Calculated properties

At the RPBE level, full-Heusler Ru$_2$VGe shows a lattice parameter a of 6.061 Å.